First-principles data

Compound & Space group & System & Method & Result & experiment \\
\hline
Sn$_6$Sb$_2$AsTe$_3$ & C2/m & - & r2SCAN+rVV10 & stiffness matrix element C$_{44}$ 29.1 GPa; stiffness matrix element C$_{55}$ 28.8 GPa; stiffness matrix element C$_{66}$ 22.5 GPa; stiffness matrix element C$_{15}$ -13.0 GPa; stiffness matrix element C$_{25}$ 9.9 GPa; stiffness matrix element C$_{35}$ -0.2 GPa & - \\
CsRb2PtO4 & Immm & - & DFT (r2SCAN) & spacing between the uppermost valence band and the next one of like spin 0.01 eV & - \\
YScW$_2$C$_3$ & Cm & - & DFT (r2SCAN) & intraband plasma frequency 3.09 eV; RMS Fermi velocity 4.68 ×10⁵ m/s; ρλ 25.5 ×10⁻¹⁶ Ω m²; plasma frequency along the direction where it is lowest 2.40 eV; maximum Drude plasma frequency 3.50 eV; ρλ along the most favorable axis 20.3 ×10⁻¹⁶ Ω m² & - \\
AgIr(SO4)2 & C2/m & 193Ir Mössbauer spectrum & DFT (r2SCAN) & Ir isomer shift δ (vs. Ir metal) -2.85 mm/s & - \\
NiAu$_{14}$Sn & Amm2 & - & DFT (r2SCAN) & intraband plasma frequency 5.19 eV; RMS Fermi velocity 7.08 ×10⁵ m/s; ρλ 14.1 ×10⁻¹⁶ Ω m²; plasma frequency along the direction where it is lowest 5.07 eV; maximum Drude plasma frequency 5.31 eV; ρλ along the most favorable axis 13.9 ×10⁻¹⁶ Ω m² & - \\
ErInSnCl$_6$ & P312 & - & r2SCAN+rVV10 & electron effective mass in the ab plane 1.5 m₀; electron effective mass along [001] 1.5 m₀ & - \\
potassium tetrachloroaurate & P21/c & - & r2SCAN+rVV10 & distance between the nearest gold and chlorine atoms 2.30 Å; distance between the nearest potassium and chlorine atoms 3.13 Å & - \\
Ba$_3$RhIn & Pm & - & DFT (r2SCAN) & ΔH$_f$ -0.3 eV per atom & - \\
NiZn$_{15}$ & P$\bar{6}$m2 & - & DFT (r2SCAN) & 3d orbital population per Ni atom (occupied states) 9.1; E$_F$-referenced center of mass of the occupied Ni 3d partial DOS -1.84 eV; 3d orbital population per Zn atom (occupied states) 10; E$_F$-referenced center of mass of the occupied Zn 3d partial DOS -8.12 eV & - \\
MgTiPdZn & F-43m & - & DFT (r2SCAN) & ΔH$_f$ -0.4 eV per atom & - \\
N3S3F3 & R-3 & - & r2SCAN+rVV10 & energy above the convex hull 392 meV atom⁻¹; cohesion energy 3.31 eV per atom; density 2.42 g/cm^3 & N3S3F3 (tetragonal, P-421c): density = 2.326 g/cm³ (293 K) \\
InS$_2$BrO$_8$ & C2/m & - & DFT (r2SCAN) & m$_e$* (DOS) 2.8 m₀; effective DOS N$_c$ (T = 300 K) 1.2e+20 cm⁻³; energy difference between the first and second conduction bands 1.45 eV; effective hole mass 3.7 m₀; DOS effective mass m*$_{DOS}$ (holes) 6.7 m₀; effective valence band density of states (300 K) 4.4e+20 cm⁻³ & - \\